{"formula": "NiAl7", "sg": "No. 225", "xc": "EAM (force field)", "bulk modulus [GPa]": 91}